Computed values

crystal, space group, system, method, remark, result
threefold-coordinated (sp²) amorphous BN, -, "reaction B-N + NH3 → B-NH2 + H-N of one molecule with one B-N bond, at one 1.46 Å bond picked as typical, with the attacked B bonded to 3 N, and the leaving N to 3 B at angles of 106° and 128° to the bond", PBE0-D3(BJ) on r²SCAN+rVV10 geometries, "barely checked against measurements; the glass is a bond-switching model; other bonds change too; probably about 0.2 eV too low, to judge by coupled cluster on molecules; the highest of 2 saddles", E(TS) − E(free molecule) − E(empty glass) 1.79 eV
single N-for-O substitution in an amorphous oxide with cation composition In:Ga:Zn = 3:1:1, -, "at an O site originally bonded to In at 2.03 Å, In at 2.06 Å, In at 2.09 Å", HSE06 (relaxed in HSE06), "a learned potential made the glass; not checked against measurements, and a related check on crystals missed; one site in one model", E_c − ε(+/0) 0.15 eV; E_c − ε(0/−) 0.29 eV; ε(+/−) − E_v 1.97 eV; ε(+/0) − E_v 2.05 eV; ε(0/−) − E_v 1.90 eV
gas-phase dissociative ionization e⁻ + AcOEt → OAc + C2H5⁺ + 2 e⁻, -, parent molecule: ethyl acetate, B2GP-PLYP-D3(BJ)//ωB97X-D3(BJ), this method's mean absolute error is over its lab check's limit, reaction threshold energy from thermochemistry at 0 K 11.76 eV
decomposition of surface-bound Mo(cyclo-CCHCHCHCH) to adsorbed Mo and adsorbed cyclo-CCHCHCHCH on molybdenum (321), -, -, r²SCAN+rVV10//rev-vdW-DF2, this method puts whole depositions too far uphill, "surface reaction energy ΔE, each adsorbate in its own cell 0.08 eV"
"gas-phase dissociation Ru(C4H6) → Ru + 1,3-C4H6", -, ligand: butadiene, r²SCAN-D4//ωB97X-D3(BJ), not checked against measurements; an atom's spin-orbit lowering may be too small, bond dissociation energy at 0 K 2.44 eV
ZB InAs, -, "B incorporated on the In sublattice, neutral", DFT (r2SCAN), the host's gap nearly or wholly closes in this functional, B–As stretching force constant for the 4 nearest As neighbors 3.5 eV/Å²
Hf0.75Zr0.25O2:Sc (6.25 cat%) in the monoclinic P21/c phase with compensating V_O on 1.56% of sites, -, "stress-free, one quasi-random Hf23Zr7Sc2O63 cell", DFT (PBEsol), not checked against measurements, calculated bandgap (counting any defect levels) 3.58 eV
Cl adatom on clean Co(0001), -, coverage 1.19 per nm², r²SCAN+rVV10, -, shortest adsorbate–surface Cl–Co distance 2.33 Å
gaseous CH2Cl, -, name: chloromethyl radical, CCSD(T)//ωB97X-D3(BJ), -, adiabatic ionization potential 8.70 eV; adiabatic electron affinity (EA_a) 0.66 eV
the gas-phase dissociative electron attachment e⁻ + RuO2Cl2 → RuOCl2⁻ + O, -, -, PBE0-D3(BJ)//ωB97X-D3(BJ), not checked against measurements, reaction threshold energy from thermochemistry at 0 K 0.65 eV
CaHfO3 crystallized in a perovskite lattice, -, "(001) film at -3% biaxial strain, space group P21/m, pseudocubic axes a ≤ b", r²SCAN+rVV10, not checked against measurements, a-axis length 3.857 Å; b lattice parameter 3.857 Å; lattice parameter c 4.061 Å; V per formula unit 60.39 Å3; average cation–anion–cation bond angle between linked octahedra 144.5 °; maximum deviation of the cell angles from 90° 1.9 °
GaAs, F-43m, "in shear on (111) along [-1-12], other stresses relaxed", DFT (r2SCAN), -, length of the most stretched Ga–As bond at 17.5% shear strain 2.501 Å; length of the most stretched Ga–As bond at 21% shear strain 2.526 Å; length of the most stretched Ga–As bond at 24.5% shear strain 2.557 Å; length of the most stretched Ga–As bond at 28% shear strain 2.597 Å; length of the most stretched Ga–As bond at 31.5% shear strain 2.646 Å; length of the most stretched Ga–As bond at 35% shear strain 2.699 Å
single Hf-for-Co substitution 0.2 Å under the mixed Al–Co termination of CoAl(110), -, -, rev-vdW-DF2, this method missed its lab check on pure metals, E_f(Hf_Co) vs. solid Hf and FM bulk Co 0.81 eV; segregation energy ΔE_seg referenced to a like site 4.1 Å beneath the surface (negative values favour this site) -1.80 eV
"Ir(111)-(2×2)-O (θ = 1/4, fcc sites)", -, "F atom (bonded to Ir of the surface; F-surface Ir 1.94 Å) of reacted NF3 (split into NO (with O from the slab, with no bond to the surface) and 3 × F (on Ir)), coverage 0.98 per nm²", r²SCAN ΔSCF on r²SCAN+rVV10 geometries, not checked against measurements; other products may be lower, "ΔE_B(F 1s) relative to N-bonded F in NF3 gas with the surface's pre-adsorption work function added -7.29 eV; initial-state contribution to the fluorine 1s chemical shift from fluorine bonded to nitrogen in NF3 vapour, corrected by adding the adsorbate-free substrate's work function -3.19 eV; final-state contribution to the F 1s core-level shift relative to F bonded to N in gas-phase NF3, with the work function of the adsorbate-free surface added -4.10 eV"
amorphous Si36O75H6 cell representing SiO2 with one OH per six silicon atoms, -, "one Xe atom, at one cell's bottleneck, in a ring of 12 Si and 12 O atoms, centred 2.36 Å from the nearest atom of the undisturbed glass, closest contact Xe to O 2.89 Å", r²SCAN+rVV10, the glass is a bond-switching model, "jump length across the barrier 4.0 Å; largest net host-atom displacement for the hop across the barrier 0.9 Å; single-hop migration barrier from the shallower site (coarser settings) 0.02 eV; hopping barrier for that one jump from its deeper minimum, using coarser settings 1.55 eV"
amorphous Al2O3 with 7.2 OH per nm², -, "reaction [C2H5S]* + MoO2Cl2 → Cl* + [C2H5S]MoO2Cl at a full inhibitor layer of ethanethiol (bound by EtSH + OH* → C2H5S* + H2O; 4.5 per nm²), 1.11 nm² cell, gas at 10 Pa", transition-state theory on HSE06-D3(BJ)//r²SCAN+rVV10, not checked against measurements; one patch of a glass that a learned potential made; the slab has a lower form; with estimated vibrations, "log10 of the site-normalized net reaction rate in s⁻¹ at 250 °C, with competing channels neglected 3.1; log10 of the site-normalized net reaction rate in s⁻¹ at 400 °C, with competing channels neglected 2.0; log10 of the site-normalized net reaction rate in s⁻¹ at 550 °C, with competing channels neglected 1.4"
180°-twisted (antiparallel) PtS2 bilayer whose stacking slides from AbC AcB to AbC BaC, -, "at -4% biaxial strain, sites lettered from the bottom, anions in capitals", optB86b-vdW, the same calculation in r2SCAN+rVV10 missed its lab check; sensitive to the choice of valence shells, "domain wall (DW) width (shear type, Frenkel-Kontorova estimate) 3.12 nm"
fcc Ni, -, Ta at a substitutional site, RPBE, -, "local magnetic moment on the solute atom -0.2 Bohr magnetons; difference in total spin moment between the defective and perfect supercells, M(defect) − M(perfect) -4.6 Bohr magnetons"
the gas-phase reaction TiCl3(NHEt) → TiHCl3 + HN=CHMe, -, -, ωB97M(2)//PBE0-D3(BJ), not checked against measurements; the saddle lies below the separated products, "ΔH^‡(298 K), single step 189.3 kJ/mol"
"native oxide of molybdenum, modeled as amorphous MoO3 with 4.1 OH per nm²", -, "reaction MoOF4 → MoOF3* + F*, 1.46 nm² cell, gas at 10 Pa", transition-state theory on ωB97M-V//r²SCAN+rVV10, "r2SCAN+rVV10 missed its lab check on sticking probabilities; from a constrained structure, not a true saddle; one patch of a glass that a learned potential made; with estimated vibrations", "lg(k/s⁻¹) for the reaction starting from the adsorbed state, 250 °C 0.5"
GaN, P63mc, "ordered alloy formed by replacing 1 out of every 8 Ga atoms with Be, wurtzite structure, neutral Ga7BeN8 cell of symmetry P3m1, in tension along [0001], other stresses relaxed", DFT (r2SCAN), -, true tensile stress σ at ε = 9.7% 25.5 GPa; true tensile stress σ at ε = 10% 23.1 GPa; true tensile stress σ at ε = 12.5% 26.3 GPa
amorphous InGaZnO_x (In/Ga/Zn molar ratio 3/1/2), -, "Zn atom (bonded to 4 O; 3.67 Å from the defect) at an O vacancy holding one H (charge -1; as H on metal; the missing O was bonded to 3 In; nearest metals In at 1.5 Å, In at 2.2 Å, Ga at 2.5 Å, In at 2.7 Å and In at 3.5 Å)", DFT (r2SCAN), "such values missed their lab check; a learned potential made the glass; it may ionize in a larger cell; metals trap two of the electrons, and in HSE06 such forms are almost never as stable as charge +1; includes a lasting rearrangement of the glass", ⁶⁷Zn quadrupole coupling C_Q (eQV_zz/h) -12.5 MHz; η (EFG) 0.87
two-atom system of uncharged Al and S in free space, -, lowest electronic state found, scalar-relativistic r²SCAN, -, highest occupied molecular orbital energy at a separation of 0.9 Å -3.58 eV; highest occupied molecular orbital energy at a separation of 1 Å -3.64 eV; highest occupied molecular orbital energy at a separation of 1.1 Å -3.96 eV; highest occupied molecular orbital energy at a separation of 1.2 Å -4.44 eV; highest occupied molecular orbital energy at a separation of 1.3 Å -4.95 eV; highest occupied molecular orbital energy at a separation of 1.4 Å -5.37 eV
Si-for-C substitution in the near-interface region of SiO2 on polar-oriented 4H-SiC, -, "5.8 Å into the 4H-SiC from interface 2, the C face, (000-1), of 4H-SiC against SiO2, at a site bonded to 4 Si", hybrid DFT (HSE06), one site in one model, "M_tot (spin) for charge state +1 1 Bohr magnetons; nearest-neighbour distance of the Si atom (Si–Si), q = +1 2.166 Å; intrinsic atomic orbital charge, Si atom, q = +1 -0.11 e; Hirshfeld spin moment of the Si atom carrying the most spin, charge state +1 0.22 Bohr magnetons"